elementary step P2_ads → 2 P_ads at the Si-terminated Mo3Si(110) surface | r2SCAN+rVV10//rev-vdW-DF2 (remark: the same calculation in rev-vdW-DF2 missed its lab check; a bond is so stretched that an adsorbate may be little more than its pieces) | forward barrier E_a,fwd, referenced to the adsorbed reactant: 0.26 eV
gas-phase dissociative ionization e⁻ + iPr → C3H6 + H⁺ + 2 e⁻, parent molecule: isopropyl radical | PBE0-D3(BJ)//ωB97X-D3(BJ) (remark: not checked against measurements) | thermodynamic threshold energy at 0 K: 15.30 eV
pyridine adsorbed on bare α-MoO3(010), 0.77 intact molecules per nm² | ωB97M-V//r2SCAN+rVV10 | adsorption energy (negative if bound): -0.36 eV
2H-WSe2 (P63/mmc) with P on 1.56% of the Se sites (5.0×10²⁰ cm⁻³), bulk layered crystal, periodic array of neutral dopants, at the undoped r2SCAN+rVV10 lattice, no spin-orbit coupling | LAK on r2SCAN+rVV10 geometries (remark: not checked against measurements) | energy of the VBM above the Fermi level for the undoped host at the same hole concentration, assuming rigid bands: 0.264 eV | g(E_F) of the undoped host in the rigid-band model at equal hole concentration: 4.2e+21 per eV per cm³
InP (F-43m) with Se on 3.12% of the P sites (6.1×10²⁰ cm⁻³), periodic array of neutral dopants, at the undoped r2SCAN+rVV10 lattice, no spin-orbit coupling | LAK on r2SCAN geometries (remark: not checked against measurements) | rms electron–defect scattering matrix element of the dopant multiplied by supercell volume Ω, for q = 0.93 Å⁻¹ at 0.90 eV from the conduction band edge: 64 eV Å³
gas-phase dissociative electron attachment e⁻ + Ta(iPr)F4 → Ta(iPr)F3⁻ (rearranged) + F | ωB97M-V//ωB97X-D3(BJ) (remark: not checked against measurements) | thermodynamic threshold energy at 0 K: 4.85 eV
amorphous 5:1:6 indium-gallium-zinc oxide, O atom (bonded to 2 In, 1 Ga and 1 Zn; 3.31 Å from the defect) at an O vacancy (charge 0; the missing O was bonded to 1 In and 3 Zn; nearest metals In at 1.5 Å, Zn at 1.5 Å, Zn at 2.4 Å, Zn at 2.9 Å and In at 3.5 Å) | HSE06 on r2SCAN geometries (remark: such values missed their lab check; a learned potential made the glass; it may ionize in a larger cell) | ¹⁷O NMR quadrupolar coupling parameter C_Q: -1.43 MHz
O-vacancy defect near the interface of an amorphous Al2O3 film on amorphous InGaZn4O7, z = 1.4 Å into a-InGaZn4O7 (z = 0 at interface 2), bonding neighbors: 2 In, 2 Zn | HSE06 (remark: one site in one model; this method missed its lab check) | one third of the trace of the 67Zn hyperfine tensor A, atom with the most spin, charge state +1: 262.6 MHz
gas-phase dissociative ionization e⁻ + Ti(NH2)2(NMe2)2 → Ti(NH2)2(NMe2) + NMe2⁺ + 2 e⁻ | ωB97M-V//ωB97X-D3(BJ) (remark: not checked against measurements; a ground state's spin is unsure; the ion is taken intact, though it has a lower isomer) | thermodynamic threshold energy at 0 K: 11.91 eV
H_i in the interfacial region of SiO2 on Si(001), 7.1 Å into Si, measured from interface 1, 2 Si bonds (q = +1), 1 Si bonds (q = -1) | HSE06 (remark: one site in one model; a metastable level; this method missed its lab check) | +1/0 CTL with respect to the VBM of Si: 0.93 eV | (+1/0) charge transition level below the CBM of Si: 0.20 eV | E_t − E_v (+1/0), a-SiO2: 4.54 eV | separation between the amorphous SiO2 conduction-band edge and the +1/0 trap level, E_C − E_t: 2.93 eV
CaPd3O4 in Pm-3n, No. 223, geometry optimized at the r²SCAN level | r2SCAN with spin–orbit coupling + Boltzmann transport with a constant mean free path (remark: not checked against measurements; it has a gap, or nearly one, in some functional, so may be no metal) | orbital contribution to the transverse MR ratio (3-axis avg., B·λ = 100 T·nm): 4.5 % | orbital contribution to the transverse MR ratio (3-axis avg., B·λ = 1000 T·nm): 150 % | orbital magnetoresistance with field parallel to current (average of three axes, B times mean free path = 100 T nm): 1.1 % | orbital magnetoresistance with field parallel to current (average of three axes, B times mean free path = 1000 T nm): 16 %
the reaction Rh(C2H4)(CO)2* → Rh(CO)2* + C2H4* on Rh(111) | harmonic transition-state theory on RPBE//rev-vdW-DF2 (remark: DFT didn't follow the whole path) | log10 of the rate constant of the forward reaction in s⁻¹ at 200 °C: 3.8 | log10 of the rate constant of the forward reaction in s⁻¹ at 300 °C: 5.4 | log10 of the rate constant of the forward reaction in s⁻¹ at 400 °C: 6.5 | log10 of the site-normalized backward rate constant in s⁻¹ at unit coverages, 300 °C: 7.9